{"compound": "O vacancy with added 2 H near the interface of amorphous Al2O3 on β-Ga2O3(-201)", "system": "distance from interface 1 into the amorphous Al2O3: 1.1 Å", "method": "r2SCAN meta-GGA", "remark": "one site in one model; shallow levels aren't counted; the passivant doesn't stay bonded at the defect; a nearby site is lower; a lower state of another sort isn't counted; includes a wider rearrangement of the stack; its depth differs with its charge", "stable charge with the Fermi level at the VBM of β-Ga2O3 [e]": 4, "stable charge with the Fermi level at the CBM of β-Ga2O3 [e]": 2}